Computed values

DFT (r2SCAN) gives an O atom (bonded to 1 In, 1 Ga and 2 Zn; 3.07 Å from the defect) at interstitial H (charge +1; as a hydroxyl; nearest metals Ga at 2.4 Å, Zn at 2.6 Å, Zn at 2.8 Å, Ga at 2.8 Å and In at 3.0 Å) in amorphous In-Ga-Zn oxide (In:Ga:Zn = 1:1:2) (remark: not checked against measurements; a learned potential made the glass; without the cell's charged background, about 0.2 eV higher per unit of positive charge; with the core hole its sign may differ) an initial-state contribution to the O 1s binding energy shift from the average over O atoms in the defect-free film of -0.19 eV and a defect-induced initial-state shift in the O 1s binding energy of the same atom of 0.06 eV.
DFT (r2SCAN) predicts that an O atom (bonded to 4 In; 3.19 Å from the defect) at interstitial H (charge +1; as a hydroxyl; nearest metals In at 2.6 Å, In at 2.6 Å, In at 2.7 Å, Ga at 2.8 Å and In at 3.0 Å) in amorphous mixed oxide of indium, gallium and zinc in the atomic proportions 4:2:3 (remark: not checked against measurements; a learned potential made the glass; without the cell's charged background, about 0.2 eV higher per unit of positive charge; with the core hole its sign may differ) has an initial-state contribution to the O 1s binding energy shift from the average over O atoms in the defect-free film of -0.18 eV and a defect-induced initial-state shift in the O 1s binding energy of the same atom of 0.26 eV.
DFT (r2SCAN) predicts that an O atom (bonded to 2 In and 2 Zn; 3.83 Å from the defect) at an O vacancy (charge +2; the missing O was bonded to 1 In, 1 Ga and 1 Zn; nearest metals Zn at 2.2 Å, Ga at 3.0 Å, Zn at 3.4 Å, In at 3.4 Å and Zn at 3.4 Å) in amorphous InGaZnO4 of low density (5.24 g/cm³) (remark: not checked against measurements; a learned potential made the glass; the structure isn't a minimum in HSE06; includes a lasting rearrangement of the glass; without the cell's charged background, about 0.2 eV higher per unit of positive charge; with the core hole its sign may differ) has an initial-state contribution to the O 1s binding energy shift from the average over O atoms in the defect-free film of -0.18 eV and a defect-induced initial-state shift in the O 1s binding energy of the same atom of 0.02 eV.
DFT (r2SCAN) predicts that an O atom (bonded to 2 In and 1 Zn; 3.66 Å from the defect) at an O vacancy holding two H (charge 0; as two H on metals; the missing O was bonded to 4 In; nearest metals In at 2.3 Å, In at 2.6 Å, In at 2.6 Å, In at 2.8 Å and Zn at 3.0 Å) in amorphous In-Zn mixed oxide with a molar In-to-Zn ratio of 1:2 (remark: not checked against measurements; a learned potential made the glass; with the core hole its sign may differ) has an initial-state contribution to the O 1s binding energy shift from the average over O atoms in the defect-free film of -0.50 eV and a defect-induced initial-state shift in the O 1s binding energy of the same atom of -0.04 eV.